Computed values

the aqueous conversion of [Y(C6H6O7)(H2O)5]⁺ (square antiprismatic, singlet, ligand bound by 1 alcohol OH and 2 carboxyl O, protonated at carboxyl O and coordinated alcohol O) to [Y(C6H6O7)(H2O)6]⁺ (square antiprismatic, singlet, ligand bound by 2 carboxyl O, protonated at alcohol O and carboxyl O) (balanced by liquid water; ligand, in any protonation state: citrate) was studied in ωB97M-V/SMD//B3LYP-D4 with no outer waters (remark: not checked against measurements), where its standard Gibbs energy change at 25 °C equals 11.7 kJ/mol.
Within r2SCAN-D4/SMD//B3LYP-D4 with no outer waters, the aqueous conversion of [Cd(C3H2O4)(OH)(H2O)3]⁻ (distorted trigonal bipyramidal, singlet, ligand bound by 1 carboxyl O) to [Cd(C3H2O4)(OH)(H2O)]⁻ (tetrahedral, singlet, ligand bound by 2 carboxyl O) (balanced by liquid water; ligand, in any protonation state: malonate) (remark: not checked against measurements) is found to have a standard Gibbs energy change at 25 °C of -7.7 kJ/mol.
Within PBE0-D3(BJ)/SMD//B3LYP-D4 with no outer waters, the aqueous conversion of [WO3(C3H4O3)]²⁻ (distorted trigonal bipyramidal, singlet, ligand bound by 1 alcohol O and 1 carboxyl O) to [WO3(C3H4O3)(H2O)]²⁻ (octahedral, singlet, ligand bound by 1 alcohol O and 1 carboxyl O) (balanced by liquid water; ligand, in any protonation state: L-lactate) (remark: not checked against measurements) is found to have a standard Gibbs energy change at 25 °C of 26.0 kJ/mol.
Within PBE0-D3(BJ)/SMD//B3LYP-D4 with no outer waters, the aqueous conversion of [Cd(C2O4)(OH)(H2O)2]⁻ (distorted trigonal bipyramidal, singlet, ligand bound by 2 carboxyl O) to [Cd(C2O4)(OH)(H2O)]⁻ (tetrahedral, singlet, ligand bound by 2 carboxyl O) (balanced by liquid water; ligand, in any protonation state: oxalate) (remark: not checked against measurements) is found to have a standard Gibbs energy change at 25 °C of -1.2 kJ/mol.
the aqueous conversion of [Co(C4H5NO4)(H2O)3] (octahedral, quartet, ligand bound by 1 amine N and 2 carboxyl O) to [Co(C4H5NO4)(H2O)2] (square pyramidal, quartet, ligand bound by 1 amine N and 2 carboxyl O) (balanced by liquid water; ligand, in any protonation state: L-aspartate) was studied in r2SCAN-D4/SMD//B3LYP-D4 with no outer waters (remark: not checked against measurements), where its standard Gibbs energy change at 25 °C equals 19.4 kJ/mol.
the aqueous conversion of [Ru(C6H4O2)3]³⁻ (octahedral, doublet, ligand bound by 6 phenolic O) to [Ru(C6H4O2)2(C6H5O2)(OH)]³⁻ (octahedral, doublet, ligand bound by 5 phenolic O, protonated at phenolic O) (balanced by liquid water; ligand, in any protonation state: catecholate) was studied in ωB97M-V/SMD//B3LYP-D4 with 12 explicit outer waters and a learned potential's vibrations (remark: not checked against measurements; unsure by about 10 kJ/mol), where its standard Gibbs energy change at 25 °C equals 6.0 kJ/mol.
Within LC-ωPBE-D3(BJ)/SMD//B3LYP-D4 with no outer waters, the aqueous conversion of [Mn(C2H7O7P2)(H2O)4]⁺ (octahedral, sextet, ligand bound by 2 phosphoryl O, protonated at alcohol O and phosphoryl O ×3) to [Mn(C2H7O7P2)(H2O)3]⁺ (octahedral, sextet, ligand bound by 1 alcohol OH and 2 phosphoryl O, protonated at coordinated alcohol O and phosphoryl O ×3) (balanced by liquid water; ligand, in any protonation state: 1-hydroxyethane-1,1-diphosphonate) (remark: not checked against measurements) is found to have a standard Gibbs energy change at 25 °C of 3.3 kJ/mol.
the aqueous conversion of [WO(C2HO4)(C2O4)2(H2O)]⁻ (pentagonal bipyramidal, singlet, ligand bound by 5 carboxyl O, protonated at carboxyl O) to [WO2(C2HO4)(C2H2O4)(C2O4)]⁻ (octahedral, singlet, ligand bound by 4 carboxyl O, protonated at carboxyl O ×3) (balanced by liquid water; ligand, in any protonation state: oxalate) was studied in ωB97M-V/SMD//B3LYP-D4 with 12 explicit outer waters and a learned potential's vibrations (remark: not checked against measurements; unsure by about 10 kJ/mol), where its standard Gibbs energy change at 25 °C equals 17.0 kJ/mol.
Within LC-ωPBE-D3(BJ)/SMD//B3LYP-D4 with no outer waters, the aqueous conversion of [MoO(NO3)(OH)2(H2O)2] (distorted octahedral, doublet, ligand bound by 1 O) to [MoO(NO3)(OH)2(H2O)] (octahedral, doublet, ligand bound by 2 O) (balanced by liquid water; ligand, in any protonation state: nitrate) (remark: not checked against measurements) is found to have a standard Gibbs energy change at 25 °C of -3.8 kJ/mol.
Within r2SCAN-D4/SMD//B3LYP-D4 with no outer waters, the aqueous conversion of [Ru(C2H3O2)2(OH)(H2O)3] (octahedral, doublet, ligand bound by 2 carboxyl O) to [Ru(C2H3O2)2(OH)(H2O)] (octahedral, doublet, ligand bound by 4 carboxyl O) (balanced by liquid water; ligand, in any protonation state: acetate) (remark: not checked against measurements) is found to have a standard Gibbs energy change at 25 °C of 17.4 kJ/mol.
the aqueous conversion of [Zr(C2O4)(OH)(H2O)4]⁺ (pentagonal bipyramidal, singlet, ligand bound by 2 carboxyl O) to [Zr(C2O4)(OH)(H2O)5]⁺ (dodecahedral, singlet, ligand bound by 2 carboxyl O) (balanced by liquid water; ligand, in any protonation state: oxalate) was studied in LC-ωPBE-D3(BJ)/SMD//B3LYP-D4 with no outer waters (remark: not checked against measurements), where its standard Gibbs energy change at 25 °C equals 20.9 kJ/mol.
the aqueous conversion of [Zn(C2H2N3)(C2H3N3)(H2O)4]⁺ (octahedral, singlet, ligand bound by 2 ring N, protonated at ring N) to [Zn(C2H3N3)2(OH)(H2O)]⁺ (tetrahedral, singlet, ligand bound by 2 ring N, protonated at ring N ×2) (balanced by liquid water; ligand, in any protonation state: 1,2,4-triazole) was studied in ωB97M-V/SMD//B3LYP-D4 with no outer waters (remark: not checked against measurements), where its standard Gibbs energy change at 25 °C equals -2.6 kJ/mol.
the aqueous conversion of [Co(C3H3O4)(H2O)5]²⁺ (octahedral, singlet, ligand bound by 1 carboxyl O, protonated at carboxyl O) to [Co(C3H4O4)(OH)(H2O)4]²⁺ (octahedral, quintet, ligand bound by 1 carboxyl O, protonated at carboxyl O ×2) (balanced by liquid water; ligand, in any protonation state: malonate) was studied in ωB97M-V/SMD//B3LYP-D4 with no outer waters (remark: not checked against measurements), where its standard Gibbs energy change at 25 °C equals 39.3 kJ/mol.
Within ωB97M-V/SMD//B3LYP-D4 with no outer waters, the aqueous conversion of [Pb(C2H7NO)2(H2O)]²⁺ (roughly square pyramidal, singlet, ligand bound by 2 alcohol OH and 2 amine N, protonated at coordinated alcohol O ×2) to [Pb(C2H7NO)2]²⁺ (seesaw, singlet, ligand bound by 2 alcohol OH and 2 amine N, protonated at coordinated alcohol O ×2) (balanced by liquid water; ligand, in any protonation state: ethanolamine) (remark: not checked against measurements) is found to have a standard Gibbs energy change at 25 °C of -4.2 kJ/mol.
the aqueous conversion of [Ce(C2F3O2)(H2O)8]²⁺ (tricapped trigonal prismatic, doublet, ligand bound by 1 carboxyl O) to [Ce(C2F3O2)(H2O)6]²⁺ (square antiprismatic, doublet, ligand bound by 2 carboxyl O) (balanced by liquid water; ligand, in any protonation state: trifluoroacetate) was studied in ωB97M-V/SMD//B3LYP-D4 with no outer waters (remark: not checked against measurements), where its standard Gibbs energy change at 25 °C equals 6.7 kJ/mol.
the aqueous conversion of [Zr(C6H12NO3)(OH)(H2O)] (distorted octahedral, singlet, ligand bound by 3 alcohol O and 1 amine N) to [Zr(C6H12NO3)(OH)] (trigonal bipyramidal, singlet, ligand bound by 3 alcohol O and 1 amine N) (balanced by liquid water; ligand, in any protonation state: triethanolamine) was studied in LC-ωPBE-D3(BJ)/SMD//B3LYP-D4 with no outer waters (remark: not checked against measurements), where its standard Gibbs energy change at 25 °C equals -8.9 kJ/mol.